Calculated properties

monoclinic Pt$_{2}$Mg$_{5}$ [C2/c], (001) face, 3.7 Å film by HISS (remark: doubtful: it includes the strain energy of another functional's geometry) → surface energy γ 1.0 J/m^2
trigonal AgAlS$_{2}$ (silver aluminum disulfide) [P3m1], indium dopant on a silver site (In$_{Ag}$), 1 in 9 by GW (G0W0 from r2SCAN) → computed maximum bandgap in the neighbourhood of the Fermi energy 1.939 eV, computed HOMO-LUMO gap 1.939 eV [observed: undoped AgAlS2 (chalcopyrite, I-42d): band gap 3.13 eV]
Ti5Pd [P4/mmm] by GGA-PBEsol → elastic stiffness c33 157.4 GPa, elastic stiffness c44 72.35 GPa, VRH Poisson's ratio 0.341, longitudinal sound speed in the polycrystalline material 5.703 km/s, transverse sound velocity v$_{t}$ of the polycrystalline aggregate 2.803 km/s, Debye temperature derived from elastic moduli 370.7 K
GaInCa$_{3}$, (001) slab, about 8 Å thick ({110} on the underlying tetragonal axes), with Ba for the outermost Ca by DFT-LDA → WF 2.6 eV
Hf2Pd3Ag [P4mm], (110) surface, 4.8 Å film by HSE → DOS within ~0.2 eV of E$_{F}$ 0.381 states/eV per atom
tetragonal AgPdRb$_{2}$F$_{6}$ [I4/mmm], neutral rubidium vacancy (V$_{Rb}$), 30-atom cell by GGA-PBEsol → DOS within ~0.4 eV of E$_{F}$ 0.279 states/eV per atom
trigonal SnCsSbBr$_{6}$ [P312], (11$\bar{2}$0) face, 11.2 Å film by GGA-PBEsol → CBM depth below vacuum 4.1 eV
Be2ZnSe3 [Cc], (010) surface, 11.3 Å film by r²SCAN → ionization energy 6.1 eV